When bulk LiNbO3 (R3c) is measured, the band gap is 4.0 eV (approximate). HSE06@PBE predicts that the ferroelectric lithium niobate (11-20) surface (film thickness 5.2 Å) has a theoretical band gap Eg of 5.4 eV.
optB86b-vdW gives a (11-20) slab of ScAlAs2 (scandium aluminum arsenide) (R-3m, rhombohedral) (film thickness 7.6 Å) (remark: doubtful: it includes the strain energy of another functional's geometry) a surface energy of 1.1 J m-2.
GGA-PBE gives the WC-type tantalum carbide (11-20) surface (film thickness 10.6 Å) a D(E) averaged from about 0.2 eV below to about 0.2 eV above EF of 0.594 states/eV per atom.
MACE-MPA-0+D3(BJ) (machine-learned potential) predicts that Li6AsPO8 (Pm, monoclinic) has a Hill shear modulus of 41.18 GPa, an E_Hill of 104.8 GPa, a highest Γ-point phonon frequency of the simulation cell of 967.2 cm-1, an alloy formation enthalpy from the Pmn21 parent compounds Li3PO4 and Li3AsO4 of -0.806 meV per atom, an isotropic Poisson ratio (VRH) of 0.273 and a polycrystalline longitudinal elastic wave velocity vl of 6.841 km/s.
MACE-MPA-0 (machine-learned potential) predicts that Mo2Pt2SSe4Te3 (Pm, monoclinic) (remark: doubtful: it includes the strain energy of another functional's geometry) has an alloy formation enthalpy from the Pm parent compounds Mo4SSe4Te3 and Pt4SSe4Te3 of 48.92 meV per atom.
LAK predicts that a neutral selenium-on-platinum antisite defect (Se_Pt) (next to 4 S and 2 Se) in Pt4S4Se3Te (P1, triclinic) (24-site supercell) (remark: doubtful: the average over energy may be far from the value at the Fermi level itself, and can even change the other way) has a D(E) averaged from about 0.4 eV below to about 0.4 eV above EF of 0.161 states/eV per atom.
r²SCAN gives a (001) slab of AuIn2Sb2 (gold indium antimonide) (P2/c, monoclinic) (film thickness 8.6 Å) a D(E) averaged from about 0.2 eV below to about 0.2 eV above EF of 0.342 states/eV per atom.
MS2 gives a (10-10) slab of TaV2Nb3N6 (tantalum vanadium niobium nitride) (P-62m, hexagonal) (film thickness 8.7 Å) a WF of 4.2 eV.
PBE+D3(BJ) predicts that a sheet of BiSbSeTe2 (R3m) (1 layer) has a harmonic mean of the directional hole effective masses of 0.285 m_0.
GGA-PBE predicts that scandium aluminate (R3c, rhombohedral) has a minimum optical phonon frequency ω_min at the Γ point (imaginary modes negative) of 227.8 cm-1, a mean clamped-ion dielectric constant of 4.193, an isotropically averaged refractive index n(λ → ∞) of 2.048 and a birefringence (ne − no) of -0.061.
GGA-PBE gives Cd4Se3S (P-43m, cubic) an average volume per atom of 29 Å³/atom.
GGA-PBEsol predicts that a (11-20) slab of MnHgTe2 (manganese mercury telluride) (R3m, rhombohedral) (film thickness 6.8 Å) (remark: not the ground state) has a theoretical band gap Eg of 0.0 eV.
GGA-PBEsol gives a neutral copper vacancy (V_Cu) in L10 NiCu (32-site supercell) an avg. 1NN radial relaxation around the defect (+ outward, − inward) of -0.033 Å and a displacement d_max of the most displaced host atom of 0.043 Å.
r²SCAN gives GeSi3 (P3m1, trigonal) (remark: doubtful: it includes the strain energy of another functional's geometry) an E_f of 0.0 eV per atom.
r²SCAN+D3(BJ)-ATM gives a neutral oxygen vacancy (V_O) (next to 1 Cu and 1 Sn) in Cu2Cd3Sn3O8 (copper cadmium tin oxide) (C2, monoclinic) (32-site supercell) a theoretical maximum gap around the Fermi energy of 0.579 eV and a theoretical occupied-unoccupied gap of 0.579 eV.
TASK predicts that the neutral hydrogen interstitial (H_i) in Ga4As3P (P-43m, cubic) (32-site supercell) has a net magnetic moment of the simulation cell (spin only) of 1 Bohr magnetons and a highest spin magnetic moment among all atomic sites of 0.179 Bohr magnetons.
PET-OMat-S (machine-learned potential) predicts that TlTaS3 (thallium tantalum sulfide) (Pnma, orthorhombic) has an E_f of -0.8 eV per atom.
LDA gives a two-dimensional structure of zirconium disulfide (P-3m1, trigonal) (1 ML) an electron affinity of 5.5 eV.
PET-OMAD-S (machine-learned potential) predicts that a substitutional antimony impurity at the silicon site (Sb_Si) in alpha-molybdenum disilicide (1 in every 18 substituted) has a substitutional energy of 2.2 eV.
LDA predicts that a substitutional zinc impurity at the silicon site (Zn_Si) in Co3NiSi8 (cobalt nickel silicide) (Pm-3m, cubic) (1 in every 16 substituted) has a D(E) averaged from about 0.4 eV below to about 0.4 eV above EF of 0.362 states/eV per atom.
GGA-PBEsol predicts that a neutral arsenic-on-indium antisite defect (As_In) in indium arsenide (P3m1, trigonal) (36-site supercell) has an avg. 1NN radial relaxation around the defect (+ outward, − inward) of -0.029 Å and a displacement d_max of the most displaced host atom of 0.044 Å.
HSE06@PBE predicts that cadmium stannate (Pbam, orthorhombic) has a theoretical maximum gap around the Fermi energy of 1.984 eV and a theoretical occupied-unoccupied gap of 1.984 eV.
GGA-PBEsol predicts that Pb substituting for Ga (site 3 of 3) in Ga3Al4P7 (R3m) (1 in 9) has a substitutional energy of 2.2 eV.
HSE06@PBE predicts that the 2H-aluminum phosphide (10-10) surface (film thickness 10.0 Å) has a VBM depth below vacuum of 6.2 eV.